| Compound | Case | Theory | Remark | Magnitude of the imaginary frequency with all other glass atoms fixed [cm⁻¹] | Ge···Ge separation between the attacked centre and the departing atom [Å] | Ge–F distance (attacked atom to the molecule's F) [Å] | Separation between the incoming molecule's F and the transferred H [Å] | Leaving Ge–transferred H separation [Å] |
|---|---|---|---|---|---|---|---|---|
| amorphous GeSe | reaction Ge-Ge + HF → Ge-F + H-Ge of one molecule with one Ge-Ge bond, at one 2.5 Å bond picked for a low product, with the attacked Ge bonded to 3 Se and 1 Ge, and the leaving Ge to 4 Ge at angles of 82°, 107° and 112° to the bond, at the transition state | r2SCAN+rVV10 | a learned potential made the glass | 433 | 2.98 | 2.05 | 1.08 | 1.90 |